Within r2SCAN on r2SCAN+rVV10 geometries, the reaction Si-O + NH3 → Si-NH2 + H-O of one molecule with one Si-O bond in amorphous La2Si2O7 (at one 1.64 Å bond picked for a low product, with the attacked Si bonded to 4 O, and the leaving O to 1 Si and 2 La at angles of 86° and 165° to the bond) (remark: not checked against measurements; a learned potential made the glass; other bonds change too; the search is unsure in glasses with a metal) is found to have an energy of the molecule beside the bond before it reacts (relative to the free gas and the empty glass) of -0.85 eV.
Sc_{Al} in cubic Al8SbAs7 (F-43m, #216) (ordered alloy, 16e site, 4 As neighbours at a mean 2.48 Å) was studied in DD-RSH-CAM, where its distance from the Sc atom to its nearest neighbour, As (charge 0) equals 2.61 Å and its displacement of the Sc atom from the lattice site (charge 0) equals 0.04 Å.
B on Si's site next to C on Si's site in beta-Si3N4 (P63/m) (net spin 2 μB at charge +1 and 1 μB at charge 0, in a metastable form at charge +1) was studied in HISS (remark: such values missed their lab check), where its emission width at 0 K (electron capture at charge +1) equals 0.71 eV.
Li_{Ga}–Be_{i} in wurtzite GaN (charge +1, spin 1/2, about Cs symmetry, nucleus: Ga with 4 N at 1.89 to 2.03 Å and 1 Li at 2.28 Å, 2.03 Å from the atom with the most spin) was studied in r2SCAN on HSE06 geometries, where its quadrupole coupling eQVzz/h of ⁶⁹Ga equals 32.5 MHz and its net spin on the atom (in its Voronoi cell) equals -0.002 electrons.
An O atom (bonded to 1 In, 1 Ga and 2 Zn; 3.29 Å from the defect) at an O vacancy holding one H (charge +1; as H on metal; the missing O was bonded to 2 In, 1 Ga and 1 Zn; nearest metals Ga at 1.9 Å, Zn at 2.1 Å, In at 2.3 Å, In at 2.7 Å and In at 3.2 Å) in amorphous indium gallium zinc oxide with an atomic ratio of In:Ga:Zn = 3:2:1 was studied in HSE06 on r2SCAN geometries (remark: such values missed their lab check; a learned potential made the glass), where its quadrupole coupling C_Q of ¹⁷O equals 2.14 MHz.
Within r2SCAN+rVV10, the reaction 1/2 Cl2(g) → Cl(surface) on Ge(111), with one Cl on each top Ge atom, after adsorbing 4.8 Cl per nm² (1.25 nm² cell) (remark: this method missed its lab check on metals; a rebuilt layer, which a real surface needn't reach) is found to have a mean reaction energy (from zero up to this coverage) of -1.02 eV and a mean reaction energy (from 3.2 per nm² up to this coverage) of -1.50 eV.
An O atom (bonded to 1 In and 2 Ga at 1.84 to 2.43 Å) in amorphous indium gallium zinc oxide with an atomic ratio of In:Ga:Zn = 2:3:1 (quenched structure 6, no defects) was studied in HSE06 on r2SCAN geometries (remark: such values missed their lab check; a learned potential made the glass), where its quadrupole coupling C_Q of ¹⁷O equals 6.24 MHz.
Within HSE06 on r2SCAN geometries, a Ga atom (bonded to 4 O at 1.79 to 1.94 Å) in amorphous gallium zinc oxide with an atomic Ga:Zn ratio of 1:1 (quenched structure 6, no defects) (remark: such values missed their lab check; a learned potential made the glass) is found to have a quadrupole coupling C_Q of ⁷¹Ga of 18.4 MHz.
Li_{Mg}–Li_{Mg} in B1 MgO (charge 0, spin 1, about D2h symmetry, nucleus: Li with 4 O at 1.99 to 2.12 Å, part of the defect, 2.38 Å from the atom with the most spin, mean of 2 alike) was studied in hybrid DFT (HSE06) (remark: HSE06, which gave the structure, may spread the hole too far), where its isotropic ⁷Li hyperfine coupling a equals -2.62 MHz, its axial ⁷Li hyperfine coupling b (A∥ = a + 2b) equals -0.78 MHz, its quadrupole coupling eQVzz/h of ⁷Li equals -0.08 MHz, its net spin on the atom (in its Voronoi cell) equals 0.000 electrons, its net s spin on the atom (in its PAW sphere) equals -0.001 electrons and its net p spin on the atom (in its PAW sphere) equals -0.001 electrons.
Within DFT (r2SCAN), diffusion of the pair of substitutional Sn and a vacancy on Si sites along the (131) twin boundary in C54 TiSi2 (with a the shortest axis and c the longest) (remark: not checked against measurements) is found to have a segregation energy from the same defect in bulk TiSi2 (negative if bound) of -1.46 eV.
Within optB88-vdW//rev-vdW-DF2, Ni(CO)4 adsorbed on Ni-terminated δ-Ni2Si(100) (axes b < a < c) precovered with 2.9 N(CH3)2 per nm² (1.05 nm² cell) (remark: the same calculation in rev-vdW-DF2 missed its lab check on clean surfaces; the layer rearranges into a higher form than its reference, and a lower one may exist; an adsorbed state may be short-lived; it may split as it lands) is found to have an adsorption energy (negative if bound) of -1.65 eV and a change in adsorption energy from the clean surface (positive if weaker) of 0.44 eV.
Within transition-state theory on rev-vdW-DF2//r2SCAN+rVV10, the reaction I* + H* → HI(g) (recombinative desorption) at the two atoms of one dimer (Ge-I and Sn-H) on otherwise adsorbate-free Ge(001)-(2×1) (periodic surface cell, 2.56 nm²) (remark: r2SCAN+rVV10 missed its lab check on barriers; the products lie above the transition state) is found to have a log10 of the rate constant of crossing the barrier in s⁻¹ (300 °C) of 3.2, a log10 of the rate constant of crossing the barrier in s⁻¹ (400 °C) of 4.7 and a log10 of the rate constant of crossing the barrier in s⁻¹ (500 °C) of 5.8.
Within DFT (PBEsol), perovskite CaTiO3 with 1 Ba for Ca and 1 Zr for Ti in 8 formula units (one quasi-random cell, stress-free, space group P1) (remark: not checked against measurements) is found to have a highest zone-center optical phonon (40-atom cell, no LO-TO splitting) of 805 cm-1.
Within DFT (PBEsol), polar orthorhombic (Pca21) Hf0.25Zr0.75O2 with Ca on 6.25% of the cation sites and compensating vacancies on 3.12% of the O sites (stress-free, one quasi-random Zr23Hf7Ca2O62 cell, uniform polarization reversal with the polar and spacer layers swapping roles) (remark: the same calculation in r2SCAN+rVV10 missed its lab check; real films switch at far lower fields) is found to have an intrinsic coercive field from the path's steepest slope (forward) of 7.8 MV/cm and an intrinsic coercive field from the path's steepest slope (backward) of 2.4 MV/cm.
Within RPBE//rev-vdW-DF2, the reaction Mo(PF3)5* → Mo(PF3)4* + PF3* on Si-terminated Mo5Si3(110) (remark: this method puts whole depositions too far uphill) is found to have a reaction energy (each species adsorbed separately) of -1.26 eV.
Ba_{Si} in zircon-type HfSiO4 was studied in DD-RSH-CAM, where its highest stable charge equals 3 e and its lowest stable charge equals -2 e.
the gas-phase protolysis Ti(N(CH3)2)3Cp + CH3OH → Ti(N(CH3)2)3(CH3O) + CpH was studied in transition-state theory with Eckart tunneling on ωB97M-V//ωB97X-D3(BJ) (remark: this method missed its lab check on rates; part of the path wasn't followed, so the barrier may be higher), where its log10 of the rate constant in cm³ molecule⁻¹ s⁻¹ (100 °C, high-pressure limit) equals -24.1, its log10 of the rate constant in cm³ molecule⁻¹ s⁻¹ (200 °C, high-pressure limit) equals -22.3, its log10 of the rate constant in cm³ molecule⁻¹ s⁻¹ (300 °C, high-pressure limit) equals -21.0 and its log10 of the rate constant in cm³ molecule⁻¹ s⁻¹ (400 °C, high-pressure limit) equals -20.0.
anatase TiO2 with 4 Ti replaced by Sb and 1 Ti vacancy per 16 f.u. (most stable configuration found, fully relaxed cell, P1 symmetry) was studied in DD-PBE0 on r2SCAN+rVV10 geometries (remark: not checked against measurements), where its calculated band gap equals 4.24 eV.
polar orthorhombic (Pca21) ZrO2 with La on 6.25% of the cation sites and Nb on 6.25% of the cation sites ((001) film at -2% biaxial strain, one quasi-random Zr28La2Nb2O64 cell, uniform polarization reversal with oxygen crossing the cation planes, through Pbcm) was studied in HSE06 on r2SCAN+rVV10 geometries (remark: not checked against measurements), where its switching barrier equals 127.4 meV per formula unit.
a shorted capacitor of polar (Pca21) Hf0.5Zr0.5O2 (001) between Ni(001) electrodes (10 cation planes thick, ordered alloy, fcc Ni strained to fit the film, abrupt single-domain model, polarization counted from cubic fluorite) was studied in PBEsol with a finer k-mesh on r2SCAN+rVV10 geometries (remark: the same calculation in r2SCAN+rVV10 missed its lab check; includes any change in the interface's bonding), where its change in the electron barrier on polarization switching (pointing away from the electrode minus toward it) equals -0.46 eV.
A C atom (bonded to H, N and 2 C; C-N 1.47 Å, C-C 1.54 Å) of intact adsorbed SiH3(NiPr2) on hydroxylated (-111) face of monoclinic-phase ZrO2 bearing 4.5 bridging OH groups per square nanometer (coverage 0.75 × 10¹⁴ cm⁻²) was studied in r2SCAN ΔSCF on r2SCAN+rVV10 geometries (remark: not checked against measurements; a bond of the surface opens), where its core-level C 1s binding-energy shift (relative to C bonded to H, N and 2 C in gaseous SiH3(NiPr2), 1.47, 1.53 and 1.53 Å from its heavy neighbours) equals -1.37 eV, its initial-state part of the C 1s shift (relative to C bonded to H, N and 2 C in gaseous SiH3(NiPr2), 1.47, 1.53 and 1.53 Å from its heavy neighbours) equals -0.13 eV and its final-state (screening) part of the C 1s shift (relative to C bonded to H, N and 2 C in gaseous SiH3(NiPr2), 1.47, 1.53 and 1.53 Å from its heavy neighbours) equals -1.24 eV.
Within LAK on r2SCAN geometries, a Zn atom (bonded to 4 O; to 5 O without the defect; 2.57 Å from the defect) at an O vacancy (charge +2; the missing O was bonded to 1 In and 3 Zn; nearest metals Zn at 1.9 Å, Zn at 2.1 Å, In at 2.5 Å, Zn at 2.6 Å and Zn at 3.1 Å) in amorphous indium gallium zinc oxide with an atomic ratio of In:Ga:Zn = 2:1:3 (remark: such values missed their lab check; a learned potential made the glass) is found to have a quadrupole coupling C_Q of ⁶⁷Zn of 18.9 MHz.
the wet-etch step in which aqueous OH⁻ and N(CH3)4⁺ together break the Ge-Si bond of the SiGe model GeH(OH)2-SiH3 (associative route in 1 M pre-associated etchant with 3 extra explicit solvent waters) was studied in ωB97M-V/SMD//B3LYP-D4 (remark: this method missed its lab check; ωB97M-V's barriers for Ge and SiGe are far above those from measured etch rates), where its gas-phase electronic part of the Gibbs energy barrier at 25 °C equals -95.7 kJ/mol, its continuum solvation part of the Gibbs energy barrier at 25 °C equals 114.8 kJ/mol, its zero-point part of the Gibbs energy barrier at 25 °C equals -1.5 kJ/mol, its thermal enthalpy part of the Gibbs energy barrier at 25 °C equals -1.4 kJ/mol and its entropic (-TΔS) part of the Gibbs energy barrier at 25 °C equals 55.8 kJ/mol.
Within r2SCAN with HSE06 band edges, Bi_{As} in luzonite AlGa3As4 (ordered structure, atoms exchanged with the bulk elements) (remark: not checked against measurements) is found to have a formation energy with Fermi level in mid gap of 1.44 eV and a most stable charge with Fermi level in mid gap of 0.00 e.